Simulation summary

WC predicts that Ag₅Sr (F4̄3m) has a density of states within about 0.2 eV of the Fermi level of 0.476 states/eV per atom.
r2SCAN meta-GGA gives ZrCaB₄ (P6/mmm) a density of states within about 0.2 eV of the Fermi level of 0.258 states/eV per atom, a Drude plasma energy (mean over directions) of 4.309 eV, a Drude plasma energy (in the basal plane) of 4.570 eV, a Drude plasma energy (along c) of 3.732 eV, a resistivity times mean free path, ρλ (mean over directions) of 15.38 10⁻¹⁶ Ω m² and a resistivity times mean free path, ρλ (in the basal plane) of 13.83 10⁻¹⁶ Ω m².
MS-B86bl predicts that GaCo₂Ge₂ (P3̄m1) has a density of states within about 0.2 eV of the Fermi level of 0.324 states/eV per atom.
HSE06 hybrid DFT predicts that RhCu2Al3 (Cmmm) has a density of states within about 0.2 eV of the Fermi level of 0.183 states/eV per atom.
DFT (PBEsol) predicts that Mo₂WTaP₄ (Amm2) has a density of states within about 0.2 eV of the Fermi level of 0.369 states/eV per atom, a shear modulus (Hill average) of 143.6 GPa, a Young's modulus (Hill average) of 358.3 GPa, a Poisson's ratio (Hill average) of 0.248, a longitudinal speed of sound in a polycrystal of 6.625 km/s and a transverse speed of sound in a polycrystal of 3.837 km/s.
r2SCAN+SOC gives Mo3Rh2Pt (P4/mmm) (on the lattice of V3Rh2Pt) a density of states within about 0.2 eV of the Fermi level of 0.567 states/eV per atom.
DFT (PBEsol) gives Ni₇Fe (Fm3̄m) (in the unit cell of FePd₇) a density of states within about 0.2 eV of the Fermi level of 1.644 states/eV per atom, a spin polarisation near the Fermi level of -79.38 % and a largest spin moment on one atom of 3.214 μB.
r2SCAN meta-GGA gives PdTa₄ (Fmmm) a density of states within about 0.2 eV of the Fermi level of 0.958 states/eV per atom.
HSE06 hybrid DFT gives Al₃CuPt₄ (P4/mmm) (in the unit cell of Ni₄CuAl₃) a density of states within about 0.2 eV of the Fermi level of 0.251 states/eV per atom.
DFT (PBEsol) gives Hf2InN (P63/mmc) (+3% biaxial strain in the (11-20) plane) a density of states within about 0.2 eV of the Fermi level of 0.369 states/eV per atom, an energy relative to the unstrained cell of 27.59 meV/atom and a mean in-plane stress, positive in tension of 8.512 GPa.
TM predicts that AgTiMg₄ (P4/mmm) (in the unit cell of Mg₄ScAg) has a density of states within about 0.2 eV of the Fermi level of 0.677 states/eV per atom.
HSE06 hybrid DFT gives Ti3Mo2Ni (P4/mmm) a density of states within about 0.2 eV of the Fermi level of 0.872 states/eV per atom.
r2SCAN meta-GGA gives Zr4Si2CN (P-3m1) (-2.25% biaxial strain in the (0001) plane) a density of states within about 0.2 eV of the Fermi level of 0.326 states/eV per atom, an energy relative to the unstrained cell of 13.20 meV/atom and a mean in-plane stress, positive in tension of -6.172 GPa.
HSE06 hybrid DFT predicts that CuCaCN (P4/nmm) has a density of states within about 0.2 eV of the Fermi level of 0.290 states/eV per atom.
WC predicts that NiWTi₂ (P4/mmm) has a density of states within about 0.2 eV of the Fermi level of 0.928 states/eV per atom and a mean Fermi velocity of 3.274 10⁵ m/s.
HSE06 hybrid DFT gives W₄C₃ (Cmmm) a density of states within about 0.2 eV of the Fermi level of 0.280 states/eV per atom.
r2SCAN meta-GGA gives Y₄CNS₂ (P2/m) a density of states within about 0.2 eV of the Fermi level of 0.212 states/eV per atom.
AM05 gives In₂Au (Fm3̄m) (under biaxial strain of +1% in the (110) plane) a density of states within about 0.2 eV of the Fermi level of 0.350 states/eV per atom and a mean Fermi velocity of 11.44 10⁵ m/s.
BEEF-vdW gives L12 TiNi3 (Pm-3m) a density of states within about 0.2 eV of the Fermi level of 0.669 states/eV per atom, a mean Fermi velocity of 1.613 10⁵ m/s, a shear modulus (Hill average) of 91.48 GPa, a Young's modulus (Hill average) of 235.2 GPa, an elastic constant C11 of 271.9 GPa and an elastic constant C12 of 138.3 GPa.
r2SCAN meta-GGA gives In₂Ag₃Au (Amm2) a density of states within about 0.2 eV of the Fermi level of 0.284 states/eV per atom, a Drude plasma energy (mean over directions) of 7.787 eV and a resistivity times mean free path, ρλ (mean over directions) of 10.36 10⁻¹⁶ Ω m².
r2SCAN+rVV10+SOC predicts that SnInSr (P6₃mc) has a density of states within about 0.2 eV of the Fermi level of 0.472 states/eV per atom.
DFT (PBEsol) predicts that TiRuCoP2 (I-4m2) has a density of states within about 0.2 eV of the Fermi level of 0.530 states/eV per atom, a shear modulus (Hill average) of 69.53 GPa, a Young's modulus (Hill average) of 188.9 GPa, an elastic constant C11 of 341.6 GPa, an elastic constant C12 of 146.6 GPa and an elastic constant C13 of 159.0 GPa.
rSCAN gives C54 titanium disilicide (Fddd) (uniaxially strained by +1.2% along [100]) a density of states within about 0.2 eV of the Fermi level of 0.345 states/eV per atom.
HSE06 hybrid DFT predicts that PdMoNb (P4/nmm) (+2% biaxial (001) strain at constant perpendicular cell length) has a density of states within about 0.2 eV of the Fermi level of 0.505 states/eV per atom, an energy relative to the unstrained cell of 20.59 meV/atom and a mean in-plane stress, positive in tension of 9.783 GPa.